Formula; Symmetry; Case; observed; Theory; Remark; Result
NbAlPb₂O₆; P4/mmm, tetragonal; fluorine on the oxygen site (next to 2 Al), 16.7% F substitution; -; HSE06; doubtful: the moment doesn't fit the electron count, so bands are partly filled on this k-mesh; "calculated largest energy gap near the Fermi level 2.323 eV; calculated energy separation between the highest filled and lowest empty states 0.000 eV; cell spin magnetic moment 0.749 μ_B; highest spin magnetic moment among all atomic sites 0.614 μ_B"
GeC₃O₈; C2, monoclinic; gallium on the carbon site (site 2 of 2), 1 of 6 replaced; -; r²SCANh; -; "calculated largest energy gap near the Fermi level 5.377 eV; calculated energy separation between the highest filled and lowest empty states 0.000 eV; cell spin magnetic moment 1 μ_B; highest spin magnetic moment among all atomic sites 0.206 μ_B"
Mg3Zn3S5Se; P3m1; neutral Se-on-S antisite (site 5 of 5), 36-atom cell; -; r²SCAN; -; "calculated largest energy gap near the Fermi level 2.460 eV; calculated energy separation between the highest filled and lowest empty states 2.460 eV"
InAlAsP; Pmm2; -; -; PBEsol; -; "calculated largest energy gap near the Fermi level 1.030 eV; calculated energy separation between the highest filled and lowest empty states 1.030 eV"
BaHCl; P4/nmm; neutral Cl vacancy, 24-atom cell; -; optB88-vdW; -; "calculated largest energy gap near the Fermi level 2.991 eV; calculated energy separation between the highest filled and lowest empty states 0.474 eV"
Ta₂AgLiO₆; R3, rhombohedral; neutral tantalum vacancy (site 2 of 2), supercell of 40 atoms; -; PBE; -; "calculated largest energy gap near the Fermi level 2.183 eV; calculated energy separation between the highest filled and lowest empty states 0.000 eV"
YSc2Al3N6; C2/m; -; -; r²SCAN; -; "calculated largest energy gap near the Fermi level 1.403 eV; calculated energy separation between the highest filled and lowest empty states 1.403 eV"
Cd₂SeSO₈; Pm, monoclinic; silver on the cadmium site (site 2 of 2), 1 of 4 replaced; -; PBE; -; "calculated largest energy gap near the Fermi level 1.575 eV; calculated energy separation between the highest filled and lowest empty states 0.000 eV"
GeC₇; P4̄3m, cubic; -; -; PBEsol; -; "calculated largest energy gap near the Fermi level 2.330 eV; calculated energy separation between the highest filled and lowest empty states 2.330 eV"
beta-Si3N4; P63/m; -; Si3N4 (amorphous): band gap = 5.0 eV (stoichiometric); PBE0; -; "calculated largest energy gap near the Fermi level 6.610 eV; calculated energy separation between the highest filled and lowest empty states 6.610 eV"
Al₂InScO₆; R3, rhombohedral; germanium on the aluminum site (site 1 of 2), 1 of 8 replaced; -; PBEsol; -; "calculated largest energy gap near the Fermi level 2.871 eV; calculated energy separation between the highest filled and lowest empty states 0.000 eV"
GaN; -; neutral gallium vacancy, supercell of 36 atoms; undoped GaN (2H, P63mc): band gap = 3.39 eV (direct); HSE06@PBE; -; "calculated largest energy gap near the Fermi level 1.399 eV; calculated energy separation between the highest filled and lowest empty states 0.478 eV; cell spin magnetic moment 3 μ_B; highest spin magnetic moment among all atomic sites 0.233 μ_B"